Computed values

We ran optB88-vdW//rev-vdW-DF2 on NH3* dissociation to NH2* + H* at the (110) surface of molybdenum (remark: the same calculation in rev-vdW-DF2 missed its lab check) and found that its barrier height from the adsorbed reactant to the transition state is 0.82 eV and its energy of the activated complex relative to the reactant in the gas phase is -0.30 eV.

We ran RPBE//rev-vdW-DF2 on the reaction cyclo[CH(SiH3)CHCHCHCH]* → (Cp)* + SiH3* on Si-terminated C49-TiSi2(021) (axes a < c < b) (remark: the barrier may be too low, as DFT didn't follow the whole path) and found that its barrier height from the adsorbed reactant to the transition state is 1.03 eV and its energy of the activated complex relative to the reactant in the gas phase is 0.91 eV.

We ran rev-vdW-DF2 on *SiCl2 → *SiCl + *Cl on Rh(111) predosed with silicon to 15.9 atoms nm⁻² (surface cell area 1.01 nm²) (remark: this method missed its lab check on clean surfaces' barriers) and found that its barrier height from the adsorbed reactant to the transition state is 0.39 eV, its reverse activation barrier from the separately adsorbed products is 0.20 eV, its energy of the activated complex relative to the reactant in the gas phase is -1.38 eV and its transition-state destabilisation relative to the clean surface, both energies referenced to the gas (positive = less stable) is 1.92 eV.

When the bond-breaking step RuO4* → RuO3* + O* on oxygen-precovered ruthenium (0001), 9.8 O nm⁻² (surface cell area 1.02 nm²) is calculated with r²SCAN+rVV10//rev-vdW-DF2 (remark: the same calculation in rev-vdW-DF2 missed its lab check on clean surfaces' barriers; the saddle has no imaginary mode on a rigid slab; the layer rearranges into a higher form than its reference, and a lower one may exist), the barrier height from the adsorbed reactant to the transition state is 0.10 eV, the reverse activation barrier from the separately adsorbed products is 1.22 eV and the energy of the activated complex relative to the reactant in the gas phase is -2.90 eV.

We ran r²SCAN+rVV10//rev-vdW-DF2 on the reaction CH3C(CH3)N* → CH3C(CH2)N* + H* on Si-terminated hexagonal MoSi2(10-11) (remark: the same calculation in rev-vdW-DF2 missed its lab check) and found that its barrier height from the adsorbed reactant to the transition state is 1.33 eV.

When the reaction CH3C(C)CH2* → CH3C(C)CH* + H* on Ir(111) is calculated with r²SCAN+rVV10//rev-vdW-DF2 (remark: the same calculation in rev-vdW-DF2 missed its lab check), the barrier height from the adsorbed reactant to the transition state is 0.60 eV.

We ran RPBE//rev-vdW-DF2 on *CCNH2 → *CCNH + *H on the Ni/Si-terminated NiSi(111) facet and found that its barrier height from the adsorbed reactant to the transition state is 1.09 eV.